Compound & Space group & Case & Theory & Remark & Result \\
\hline
VRuIrGa & F-43m & at 1.5 GPa & v2-sregTM & - & density of electronic states g(E) within roughly 0.2 eV on either side of the Fermi level 0.730 states/eV per atom; average v$_F$ 1.672 10⁵ m/s; spin polarisation near the Fermi level 94.27 %; maximum site-projected spin moment 0.953 Bohr magnetons \\
CdZnS$_2$ & I-42d & - & r2SCAN+D3(BJ) & - & mean electronic dielectric constant ε$_∞$ 5.494; directionally averaged long-wavelength refractive index 2.344 \\
K2WO2F4 & C2/m & - & vdW-DF2 & - & volume per atom 16 Å³ per atom \\
CsRbAuP & P2$_1$/m & - & PBEsol & - & formation energy -0.5 eV atom⁻¹ \\
Cd$_3$SnS$_4$ & P4/mmm & - & LDA & - & volume per atom 20 Å³ per atom \\
CsCaCO$_3$F & P-6m2 & - & LDA & doubtful: it includes the strain energy of another functional's geometry & formation energy -2.7 eV atom⁻¹ \\
GaAl2As2P & I-4m2 & - & r2SCAN & - & m$_e$* 0.34 m0 \\
Ba$_3$SeTe$_2$ & Immm & - & HSE06 & - & cell parameter a 4.870 angstrom; lattice parameter b 6.930 angstrom; unit cell dimension c 14.67 angstrom; ρ 5.004 g/cm^3; avg. NN distance r$_{NN}$ 3.410 angstrom \\